{"formula": "NbTiGe2Si2", "sg": "F222", "xc": "PW91", "density of states within about 0.2 eV of the Fermi level [states/eV per atom]": 0.297}
{"formula": "Sr2TiRuO6", "sg": "P4/mmm", "xc": "GGA-PBE", "density of states within about 0.2 eV of the Fermi level [states/eV per atom]": 0.387}